| formula | symmetry | system | functional | remark | result |
|---|---|---|---|---|---|
| barium nitride hydride | No. 164 | - | DFT-r2SCAN | - | calculated widest gap near the Fermi level 1.826 eV; calculated gap between filled and empty levels 1.826 eV |
| Al₂HfO₉Sr₃ | No. 164 | Ga_Al defect, 16.7% Ga | DFT-r2SCAN | - | density of states within about 0.4 eV of the Fermi level 0.590 states/eV per atom |
| Ba2Nb2O7 | C2/m | (110) surface, 18.6 Å film | r²SCAN+rVV10 | - | calculated smallest direct gap 4.547 eV |
| ordered ZnS₀.₈Se₀.₂ | No. 119 | - | MACE-MPA-0 (machine-learned potential) | - | volume 20.9 Å³ per atom |
| H₆K₃Re | No. 225 | (110)-oriented surface, 9.0 Å film | DFT-PBEsol | - | largest spin moment on one atom 1.188 μB |
| AlLu₃O₆ | No. 148 | neutral Al_Lu defect, 40-atom cell, from the pure elements | DFT-PBEsol | - | defect formation energy 2.59 eV |
| NbSi | No. 198 | neutral V_Si defect, 32-atom cell, Si-rich | DFT (LDA) | doubtful: it includes the strain energy of another functional's geometry | defect formation energy 3.43 eV |
| Cl₆InNiRb | No. 149 | (112̄0)-oriented surface, 9.5 Å film | SOGGA | - | ionization potential 6.28 eV |
| In7GaPAs7 | P1 | neutral In vacancy (site 3 of 7), 32-atom cell | r²SCAN+rVV10 | - | largest spin moment on one atom 0.268 μB |
| Al₄HfSc | No. 216 | - | AM05 | - | density of states within about 0.4 eV of the Fermi level 0.408 states/eV per atom |
| CrRbSe₄Sn | No. 6 | Bi_Sn defect, 1 in 4 | r²SCAN+rVV10 | - | calculated widest gap near the Fermi level 0.499 eV; calculated gap between filled and empty levels 0.335 eV |
| Pt₃Ti₅ | No. 65 | Pd_Pt defect (next to 4 Pt and 8 Ti), 1 in 12 | DFT-HSE06 | - | substitution energy 0.83 eV |
| Al₂As₅Ga₅Sb₂ | No. 8 | neutral V_Sb defect (next to 3 Al and 1 Ga), 42-atom cell, from the pure elements | r²SCAN+D3(BJ) | doubtful | defect formation energy 2.80 eV |
| Ag₄La₅Y | No. 123 | - | DFT-PBEsol | - | elastic constant C33 55.53 GPa; elastic constant C44 24.47 GPa; Poisson's ratio (Hill average) 0.358; longitudinal speed of sound in a polycrystal 3.109 km/s; transverse speed of sound in a polycrystal 1.463 km/s; elastic Debye temperature 161.8 K |
| BaMgS2 | Pnma | (100) surface, 7.1 Å film | DFT-r2SCAN | - | electron affinity 3.27 eV |
| La₂Sc | - | slab model of the (110) surface, about 10 Å thick | PBEsol+SOC | - | density of states within about 0.2 eV of the Fermi level 1.787 states/eV per atom |
| Mo2CSi | P-6m2 | (11-20) surface, 4.4 Å film | r²SCAN+SOC | - | surface energy 2.54 J/m² |
| ordered MoVS₁.₅Se₂.₅ | No. 156 | Bi_V defect (next to 6 Se), 1 in 6 | r²SCAN+D3(BJ) | - | density of states within about 0.4 eV of the Fermi level 0.251 states/eV per atom; spin polarisation near the Fermi level 16.84 %; net spin moment of the cell 5.108 μB; largest spin moment on one atom 1.175 μB |
| Ag₃Te₂ | No. 113 | (001)-oriented surface, 20.5 Å film | r²SCAN+SOC | - | work function 5.17 eV |
| β-yttrium pyrosilicate | - | Au_Si defect, 1 in 6 | DFT (LDA) | doubtful: it includes the strain energy of another functional's geometry | substitution energy 11.81 eV |
| tristrontium silicate | No. 130 | Ir_Sr defect (6-fold site), 1 in 12 | DFT-HSE06 | - | lattice constant a 6.923 Å; lattice constant c 10.86 Å; mean distance from the doped site to its 6 nearest neighbours 2.384 Å; change in volume per atom -2.119 % |
| Sr3Cu4As4 | P-3m1 | La substituting for Sr (site 2 of 2), 1 in 9 | DFT-r2SCAN | - | lattice constant a 4.181 Å; lattice constant c 15.60 Å; mean distance from the doped site to its 12 nearest neighbours 3.245 Å; change in volume per atom -0.416 % |
| LaAl2C2 | P-3m1 | (10-11) surface, 11.0 Å film | DFT-PBEsol | - | surface energy 1.44 J/m² |
| Re₆SiTa₄V | No. 38 | - | PET-MAD-S 1.6 (machine-learned potential) | - | energy of formation -0.38 eV per atom |
| FeNi₅ | No. 123 | (110)-oriented surface, 10.4 Å film | HSEsol | doubtful: the cells may be in different spin or electronic states, so their differences needn't come from the stated change | density of states within about 0.2 eV of the Fermi level 0.287 states/eV per atom; spin polarisation near the Fermi level -2.14 % |
| Hf₃N₆TiZr₂ | No. 164 | - | HSEsol | - | density of states within about 0.4 eV of the Fermi level 0.270 states/eV per atom |
| Au₂Mg₃Zr | No. 26 | (110)-oriented surface, 8.1 Å film | DFT-PBEsol | - | density of states within about 0.2 eV of the Fermi level 0.586 states/eV per atom |
| ScAsSe | Pnma | (001) surface, 18.1 Å film | DFT (LDA) | - | electron affinity 4.76 eV |
| HgInPSe | No. 160 | (112̄0)-oriented surface, 8.4 Å film | DFT-r2SCAN | - | electron affinity 4.29 eV |
| Sn₂V | No. 180 | (0001)-oriented surface, 12.1 Å film | DFT-PBEsol | doubtful | surface energy 1.03 J/m² |
| As₃La₂NiRh₄ | No. 21 | Au_Rh defect (site 2 of 3), 1 in 12 | PBEsol+DMFT | - | largest lasting moment of a d shell in the paramagnet 0.323 μB; largest instantaneous moment of a d shell 1.218 μB |
| AuPd₃ | No. 139 | (100)-oriented surface, 7.9 Å film | DFT-r2SCAN | - | density of states within about 0.2 eV of the Fermi level 1.550 states/eV per atom |